Computed values

YBiTe₃ [Fddd], temperature: 600, bands: hse06, carriers: holes, doping: 19
functional: r2SCAN's bands fitted to HSE06's (with spin-orbit coupling)
electronic band gap used (HSE06 hybrid functional, spin-orbit effects included): 1.10 eV

TlCuZrSe3 [Cmcm], temperature: 900, bands: hse06, carriers: holes, doping: 19
functional: r2SCAN's bands fitted to HSE06's (with spin-orbit coupling)
electronic band gap used (HSE06 hybrid functional, spin-orbit effects included): 0.99 eV

Pd₃SnO₈ [P2₁/c], temperature: 900, bands: hse06, carriers: electrons, doping: 19
functional: r2SCAN's bands fitted to HSE06's (with spin-orbit coupling)
electronic band gap used (HSE06 hybrid functional, spin-orbit effects included): 1.73 eV

YBi₃Te₆ [R3̄m], temperature: 900, bands: hse06, carriers: holes, doping: 19
functional: r2SCAN's bands fitted to HSE06's (with spin-orbit coupling)
electronic band gap used (HSE06 hybrid functional, spin-orbit effects included): 0.51 eV

NbSe₂I₂ [C2/m], temperature: 600, bands: hse06, carriers: electrons, doping: 19
functional: r2SCAN's bands fitted to HSE06's (with spin-orbit coupling)
electronic band gap used (HSE06 hybrid functional, spin-orbit effects included): 1.77 eV

La3Cu3BiSb3 [C2]
functional: r2SCAN's bands fitted to HSE06's (with spin-orbit coupling)
electronic band gap used (HSE06 hybrid functional, spin-orbit effects included): 0.31 eV

Bi₂Ta₃Te₅ [I4̄3m], temperature: 600, bands: hse06, carriers: holes, doping: 19
functional: r2SCAN's bands fitted to HSE06's (with spin-orbit coupling)
electronic band gap used (HSE06 hybrid functional, spin-orbit effects included): 0.54 eV

NaTl₆In₇S₁₄ [R3̄], temperature: 600, bands: hse06, carriers: electrons, doping: 19
functional: r2SCAN's bands fitted to HSE06's (with spin-orbit coupling)
electronic band gap used (HSE06 hybrid functional, spin-orbit effects included): 1.34 eV